Calculated properties

Formula & Symmetry & System & Functional & Remark & Result \\
\hline
TiGaCl6 & R3 & - & r2SCAN+rVV10 & - & mean electron mass 2.85 m_e \\
K3Cl2I & P-6m2 & - & PBEsol & - & hole mass (harmonic mean over directions) 0.966 m_e \\
GeSb2Se4 & R-3m & -1.5% equibiaxial strain in (0001) & PBEsol & - & lattice constant a 3.798 Å; lattice constant c 39.13 Å; density 6.442 g/cm³; mean distance to the nearest neighbour 2.737 Å; shortest distance from Sb to its first shell of neighbours 2.795 Å; longest distance from Sb to its first shell of neighbours 2.795 Å \\
Cd3HgSe2Te2 & Pmm2 & -2% biaxial strain in the (001) plane & PBE & - & volume 32.8 Å³/atom \\
orthorhombic LaTaO4 & - & +1% equibiaxial strain in (001) & LDA & doubtful & hole mass (harmonic mean over directions) 2.112 m_e \\
Mn3FePd3Ni & Imm2 & - & PBEsol & not the ground state & lattice constant a 3.925 Å; lattice constant b 3.926 Å; lattice constant c 13.97 Å; density 9.233 g/cm³; mean distance to the nearest neighbour 2.598 Å; shortest distance from Mn to its first shell of neighbours 2.574 Å \\
Si4C3Ge & Amm2 & - & MACE-MPA-0 (machine-learned potential) & - & volume 12.9 Å³/atom \\
ordered Ga0.5Al0.5P & P-4m2 & under uniaxial strain of -0.75% in the [100] direction & PBE & - & lowest optical phonon at the zone centre (negative if imaginary) 122.2 cm⁻¹ \\
Ta3VS10 & Pm & - & PBE & - & computed band gap 0.00 eV \\
HfZr4CN4 & Imm2 & - & SCAN & - & density of states within about 0.2 eV of the Fermi level 0.300 states/eV per atom \\
LiV6O15 & Cm & - & PBE+U & - & energy of formation -2.33 eV/atom \\
NbVSi2 & Pmmm & - & PBE & - & density of states within about 0.2 eV of the Fermi level 0.641 states/eV per atom; mean Fermi velocity 4.952 10⁵ m/s; shear modulus (Hill average) 76.61 GPa; Young's modulus (Hill average) 199.0 GPa; Poisson's ratio (Hill average) 0.299; longitudinal speed of sound in a polycrystal 6.834 km/s \\